Simulation summary

LAK on r2SCAN geometries predicts that an O atom (bonded to 2 In and 2 Zn at 1.95 to 2.50 Å) in a-InGaZnO4 model prepared by cooling at 270 K/ps (undefected host, quenched structure no. 8) (remark: such values missed their lab check; a learned potential made the glass) has a C_Q(¹⁷O) of 2.02 MHz.